atomic F overlayer on RhAl(110) with mixed Al/Rh termination, 10.6 F atoms per nm²
functional: BEEF-vdW on rescaled rev-vdW-DF2 geometries
remark: the same calculation in rev-vdW-DF2 missed its lab check on pure metals; the layer reconstructs the surface, and other reconstructions may be lower; metastable, as a structure with another adatom moved lies lower
mean adsorption energy per F atom (F taken from gaseous HF minus ½ H2, negative if exothermic): -0.91 eV

layer of atomic F on the Rh(100) surface, 10.4 F atoms per nm²
functional: RPBE on rescaled rev-vdW-DF2 geometries
remark: the same calculation in rev-vdW-DF2 missed its lab check on pure metals
mean adsorption energy per F atom (F taken from gaseous HF minus ½ H2, negative if exothermic): 0.31 eV